InGaZnO$_{4}$ in the amorphous phase, O atom (neighbours Zn at 2.06 Å (which has 4 O), In at 2.08 Å (5 O), In at 2.16 Å (6 O), In at 2.41 Å (6 O)), defect-free, melt-quenched sample 1, broadened by 1 eV, energy scale aligned to the experimental peak of ZnO; LAK with a full core hole on r2SCAN geometries (remark: such values missed their lab check; a learned potential made the glass); onset of the O K-edge absorption (where the cross-section reaches 0.25 Mb): 531.44 eV; centroid of the O K-edge absorption (over 528 to 548 eV): 538.14 eV; peak energy of the O K-edge absorption (1st of 2 peaks): 533.2 eV; peak energy of the O K-edge absorption (2nd of 2 peaks): 538.7 eV